Simulation summary

Mg-doped monoclinic ZrO₂ (P21/c) with Mg on 6.25% of cation sites and charge-compensating vacancies on 3.12% of O sites, zero external stress, random alloy modelled by one Zr₃₀Mg₂O₆₂ SQS by DFT-LDA (remark: not checked against measurements) -> mean electronic dielectric constant 5.12